## bixbyite Y₂O₃, Oᵢ–Al(Y) center, in its lowest form at each charge
HSE06 hybrid DFT results
remark: not checked against measurements
(+2/0) charge transition level above the VBM at -1.5% hydrostatic volume change: 0.989 eV
(+2/0) charge transition level above the VBM at +1.5% hydrostatic volume change: 1.042 eV
ε(+2/0) − E_VBM at -2% (001) biaxial strain, lowest-energy orientation: 1.074 eV
(+2/0) charge transition level above the VBM at -1% strain under uniaxial stress along [110], most favorable defect orientation: 1.032 eV
(+2/0) charge transition level above the VBM at +1% strain under uniaxial stress along [110], most favorable defect orientation: 1.025 eV

## 4H-SiC (P6₃mc, hexagonal), Cl(C)–Al(Si) center, in its lowest form at each charge
HSE06 hybrid DFT results
remark: not checked against measurements
(+1/0) charge transition level above the VBM at -1.5% hydrostatic volume change: 2.448 eV
(+1/0) charge transition level above the VBM at +1.5% hydrostatic volume change: 2.412 eV
defect level E(+1/0) − E_v, (001) biaxial strain of -2%: 2.402 eV
defect level E(+1/0) − E_v, (001) biaxial strain of +2%: 2.258 eV
(+1/0) charge transition level above the VBM at -1% strain under uniaxial stress along [100], most favorable defect orientation: 2.359 eV
(+1/0) charge transition level above the VBM at +1% strain under uniaxial stress along [100], most favorable defect orientation: 2.370 eV

## Si, Niᵢ–Se(Si) center, in its lowest form at each charge
HSE06 hybrid DFT results
(+1/0) charge transition level above the VBM at -1.5% hydrostatic volume change: 0.734 eV
(+1/0) charge transition level above the VBM at +1.5% hydrostatic volume change: 0.792 eV
ε(+1/0) − E_VBM at +2% (001) biaxial strain, lowest-energy orientation: 0.607 eV
(+1/0) charge transition level above the VBM at -1% strain under uniaxial stress along [110], most favorable defect orientation: 0.680 eV
(+1/0) charge transition level above the VBM at +1% strain under uniaxial stress along [110], most favorable defect orientation: 0.724 eV

## monoclinic HfO2 (P21/c), Ta on Hf's site next to interstitial N, in its lowest form at each charge
HSE06 hybrid DFT results
remark: the pair may not be bound; the supercell may bias an open shell's anisotropy; not checked against measurements
(+3/+2) charge transition level above the VBM at -1.5% hydrostatic volume change: 1.768 eV
(+3/+2) charge transition level above the VBM at +1.5% hydrostatic volume change: 1.893 eV
defect level E(+3/+2) − E_v, (001) biaxial strain of -2%: 1.821 eV
defect level E(+3/+2) − E_v, (001) biaxial strain of +2%: 1.900 eV
Fermi level above E_V at which the stable charge state changes between +3 and +2, at -1% strain under uniaxial stress along [100]: 1.819 eV
Fermi level above E_V at which the stable charge state changes between +3 and +2, at +1% strain under uniaxial stress along [100]: 1.826 eV

## alpha-Al₂O₃, Cl(O)–C(Al) center, in its lowest form at each charge
HSE06 hybrid DFT results
remark: the supercell may bias an open shell's anisotropy; not checked against measurements
(+2/+1) charge transition level above the VBM at -1.5% hydrostatic volume change: 4.015 eV
(+2/+1) charge transition level above the VBM at +1.5% hydrostatic volume change: 4.215 eV
defect level E(+2/+1) − E_v, (001) biaxial strain of -2%: 4.354 eV
defect level E(+2/+1) − E_v, (001) biaxial strain of +2%: 3.669 eV
(+2/+1) charge transition level above the VBM at -1% strain under uniaxial stress along [100], most favorable defect orientation: 4.174 eV
(+2/+1) charge transition level above the VBM at +1% strain under uniaxial stress along [100], most favorable defect orientation: 4.030 eV

## HfSiO₄ (I4₁/amd, tetragonal), Y(Hf)–P(Si) center, in its lowest form at each charge
HSE06 hybrid DFT results
remark: its two charges lie on unlike sites or axes; not checked against measurements
(0/-2) charge transition level above the VBM at -1.5% hydrostatic volume change: 6.077 eV
(0/-2) charge transition level above the VBM at +1.5% hydrostatic volume change: 5.914 eV
defect level E(0/-2) − E_v, (001) biaxial strain of -2%: 6.012 eV
defect level E(0/-2) − E_v, (001) biaxial strain of +2%: 5.971 eV
(0/-2) charge transition level above the VBM at -1% strain under uniaxial stress along [100], most favorable defect orientation: 5.998 eV
(0/-2) charge transition level above the VBM at +1% strain under uniaxial stress along [100], most favorable defect orientation: 5.994 eV

## c-BN, C(N)–C(N) center, in its lowest form at each charge
HSE06 hybrid DFT results
remark: not checked against measurements
(+1/0) charge transition level above the VBM at -1.5% hydrostatic volume change: 0.023 eV
(+1/0) charge transition level above the VBM at +1.5% hydrostatic volume change: 0.105 eV
(+1/0) charge transition level above the VBM at +1% strain under uniaxial stress along [110], most favorable defect orientation: 0.024 eV

## C (Fd-3m), Sn on C's site next to interstitial H, in its lowest form at each charge
HSE06 hybrid DFT results
remark: the pair may not be bound
(+1/0) charge transition level above the VBM at -1.5% hydrostatic volume change: 3.028 eV
(+1/0) charge transition level above the VBM at +1.5% hydrostatic volume change: 2.807 eV
ε(+1/0) − E_VBM at -2% (001) biaxial strain, lowest-energy orientation: 2.732 eV
ε(+1/0) − E_VBM at +2% (001) biaxial strain, lowest-energy orientation: 2.267 eV
(+1/0) charge transition level above the VBM at -1% strain under uniaxial stress along [110], most favorable defect orientation: 2.909 eV
(+1/0) charge transition level above the VBM at +1% strain under uniaxial stress along [110], most favorable defect orientation: 2.702 eV

## cassiterite (SnO2), Re atom occupying a Sn lattice site, in its lowest form at each charge
HSE06 hybrid DFT results
remark: the supercell may bias an open shell's anisotropy; not checked against measurements
(+2/+1) charge transition level above the VBM at -1.5% hydrostatic volume change: 1.797 eV
(+2/+1) charge transition level above the VBM at +1.5% hydrostatic volume change: 1.779 eV
defect level E(+2/+1) − E_v, (001) biaxial strain of -2%: 1.850 eV
defect level E(+2/+1) − E_v, (001) biaxial strain of +2%: 1.760 eV
Fermi level above E_V at which the stable charge state changes between +2 and +1, at -1% strain under uniaxial stress along [100]: 1.793 eV
Fermi level above E_V at which the stable charge state changes between +2 and +1, at +1% strain under uniaxial stress along [100]: 1.783 eV

## cubic Sc₂O₃ (Ia3̄, cubic), F(O)–Al(Sc) center, in its lowest form at each charge
HSE06 hybrid DFT results
remark: the supercell may bias an open shell's anisotropy; not checked against measurements
(0/-1) charge transition level above the VBM at -1.5% hydrostatic volume change: 5.443 eV
(0/-1) charge transition level above the VBM at +1.5% hydrostatic volume change: 5.346 eV
ε(0/-1) − E_VBM at -2% (001) biaxial strain, lowest-energy orientation: 5.388 eV
(0/-1) charge transition level above the VBM at -1% strain under uniaxial stress along [110], most favorable defect orientation: 5.384 eV
(0/-1) charge transition level above the VBM at +1% strain under uniaxial stress along [110], most favorable defect orientation: 5.356 eV